An In atom (with a share of the trapped electrons; neighbours O at 2.15, 2.19, 2.23, 2.25 and 2.51 Å; nearest metal Ga at 2.87 Å; 5.15 Å from the defect) at interstitial H (charge -1; as a hydroxyl; nearest metals In at 2.4 Å, In at 2.6 Å, In at 2.8 Å, In at 2.8 Å and In at 3.5 Å) in In-Ga-O in the amorphous phase (In:Ga at. ratio 3:1) was studied in LAK on r²SCAN geometries (remark: such values missed their lab check, which had only other elements; a learned potential made the glass; it may ionize in a larger cell; metals trap two of the electrons, and in HSE06 such forms are almost never as stable as charge +1; includes a lasting rearrangement of the glass), where its ¹¹⁵In NQCC (C_Q) equals -229 MHz and its ηQ equals 0.77.